CoZnMg<sub>6</sub>O<sub>8</sub> [P4/mmm]; r²SCAN+U; distance to the next valence band of its spin: 0.03 eV
OsBr<sub>3</sub>Cl<sub>2</sub> [P-1]; r²SCAN+rVV10; distance to the next valence band of its spin: 0.07 eV
CoLa<sub>3</sub>SiS<sub>7</sub> [P6<sub>3</sub>]; r2SCAN; distance to the next valence band of its spin: 0.28 eV
CrCaH<sub>5</sub> [Pnma]; r2SCAN; distance to the next valence band of its spin: 0.13 eV
SrTi4O8 [C2/m]; r²SCAN+U; distance to the next valence band of its spin: 0.07 eV
MnLi<sub>3</sub>AsO<sub>6</sub> [C2]; r²SCAN+U; distance to the next valence band of its spin: 0.06 eV
MnH2P2O7 [C2/c]; r²SCAN+U; distance to the next valence band of its spin: 0.00 eV
Eu<sub>2</sub>CN<sub>2</sub>F<sub>2</sub> [P-3m1]; r2SCAN; distance to the next valence band of its spin: 0.00 eV
NpScLiS<sub>4</sub> [Imma]; r2SCAN; distance to the next valence band of its spin: 0.01 eV
Ra<sub>2</sub>CmO<sub>4</sub> [Pbam]; r2SCAN; distance to the next valence band of its spin: 0.00 eV
Cr<sub>2</sub>Ag<sub>5</sub>F<sub>12</sub> [C2/m]; r²SCAN+U; distance to the next valence band of its spin: 0.11 eV
Mn<sub>9</sub>Mg<sub>4</sub>O<sub>13</sub> [R3m]; r²SCAN+U; distance to the next valence band of its spin: 0.01 eV
CrMnSbF<sub>6</sub> [C2/c]; r²SCAN+U; distance to the next valence band of its spin: 0.00 eV
Tl2PuSbSe4 [P2/m]; r²SCAN+rVV10; distance to the next valence band of its spin: 0.00 eV
TiGd<sub>2</sub>O<sub>5</sub> [P2<sub>1</sub>/c]; r2SCAN; distance to the next valence band of its spin: 0.00 eV
VCs<sub>3</sub>OF<sub>5</sub> [I4mm]; r²SCAN+U; distance to the next valence band of its spin: 2.32 eV; distance to the valence top of the other spin: 2.44 eV
monoclinic FeAsO4 [P21/c]; r²SCAN+U; distance to the next valence band of its spin: 0.00 eV
Cs<sub>2</sub>TeF<sub>7</sub> [C2/c]; r2SCAN; distance to the next valence band of its spin: 2.30 eV
IrCaNa<sub>2</sub>Cl<sub>8</sub> [P2/m]; r²SCAN+rVV10; distance to the next valence band of its spin: 0.16 eV
Ba2CrTaS6 [R-3m]; r2SCAN; distance to the next valence band of its spin: 0.15 eV
Ti<sub>7</sub>Fe<sub>9</sub>O<sub>24</sub> [P1]; r²SCAN+U; distance to the next valence band of its spin: 0.05 eV; distance to the valence top of the other spin: 0.09 eV
TcMnO<sub>4</sub>Br [C2/m]; r²SCAN+U; distance to the next valence band of its spin: 0.02 eV
RbK3(O2)4 [I4/mmm]; r2SCAN; distance to the next valence band of its spin: 0.24 eV
NpYLaO<sub>6</sub> [P-31c]; r2SCAN; distance to the next valence band of its spin: 0.00 eV; distance to the valence top of the other spin: 0.69 eV
sodium cobalt oxide Na3CoO4 [Fmm2, No. 42]; r²SCAN+U; distance to the next valence band of its spin: 0.02 eV
Na2AgMnCl5 [Cmc21]; r²SCAN+U; distance to the next valence band of its spin: 0.00 eV
RuRb<sub>2</sub>Br<sub>4</sub>F<sub>2</sub> [C2/m]; r²SCAN+rVV10; distance to the next valence band of its spin: 0.50 eV
CaLaMnNbO6 [Pc]; r²SCAN+U; distance to the next valence band of its spin: 0.00 eV
Ru<sub>2</sub>Sr<sub>4</sub>O<sub>9</sub> [P321]; r2SCAN; distance to the next valence band of its spin: 0.00 eV
CrCoTlSe<sub>3</sub> [P2<sub>1</sub>/m]; r2SCAN; distance to the next valence band of its spin: 0.04 eV
MnRaSbF [P4/nmm]; r²SCAN+rVV10; distance to the next valence band of its spin: 0.00 eV
HfEuSi<sub>2</sub>O<sub>7</sub> [C2]; r2SCAN; distance to the next valence band of its spin: 0.01 eV